Simulation summary

Crystal & Case & Theory & Remark & Result \\
\hline
ZnSe (F-43m) at 6.25% Na occupancy of the Zn site (1.4×10²¹ Na atoms per cm³) & regularly spaced neutral dopants, constrained to the pristine r2SCAN cell, no SO coupling & DFT-r2SCAN & the same calculation in HSE06 missed its lab check & calculated E$_g$(charged) − E$_g$(neutral) for the undoped host with as many holes in jellium 0.037 eV; optical gap widening in a charged cell of the undoped host with as many holes and a uniform negative background 0.463 eV; conductivity effective mass of the undoped host with an equal hole concentration in jellium 0.724 m_0; unscreened ħω_p (undoped host, same hole concentration in jellium) 1.62 eV \\
Cl_O-doped rutile-type GeO$_2$ (P42/mnm) at 1.04% O-site occupancy (7.5×10^20 cm^-3) & regularly spaced neutral dopants, constrained to the pristine r2SCAN cell, no SO coupling & TASK on r2SCAN geometries & the same calculation in HSE06 missed its lab check & calculated band-gap change ΔE$_g$ for jellium electron doping of the pure host to the same carrier concentration -0.006 eV; shift of the absorption edge to higher energy in the dopant-free host with the same number of extra electrons in jellium 0.987 eV; optical effective mass for the same electron doping modelled by a uniform neutralising background instead of dopants 0.427 m_0; bare free-carrier plasmon energy of the impurity-free host with the same number of added electrons in jellium 1.55 eV \\
R3m InGaZnO$_4$ with La substituted for 6.25% of the Zn atoms (7.7×10²⁰ cm⁻³) & gallium and zinc occupying different crystal layers, neutral dopant superlattice, r2SCAN cell parameters of the undoped host, SOC excluded & TASK on r2SCAN geometries & the same calculation in HSE06 missed its lab check & calculated band-gap change ΔE$_g$ for jellium electron doping of the pure host to the same carrier concentration -0.023 eV; shift of the absorption edge to higher energy in the dopant-free host with the same number of extra electrons in jellium 0.906 eV; optical effective mass for the same electron doping modelled by a uniform neutralising background instead of dopants 0.399 m_0; bare free-carrier plasmon energy of the impurity-free host with the same number of added electrons in jellium 1.63 eV \\
Ge-doped GaSb (F-43m, 5.5×10²⁰ cm⁻³, 3.12% of Sb sites substituted) & periodically arranged neutral impurities, cell dimensions from r2SCAN+rVV10 for the undoped crystal, no spin-orbit interaction & DFT-r2SCAN & the same calculation in HSE06 missed its lab check & calculated E$_g$(charged) − E$_g$(neutral) for the undoped host with as many holes in jellium 0.001 eV; optical gap widening in a charged cell of the undoped host with as many holes and a uniform negative background 0.487 eV; conductivity effective mass of the undoped host with an equal hole concentration in jellium 0.321 m_0; unscreened ħω_p (undoped host, same hole concentration in jellium) 1.54 eV \\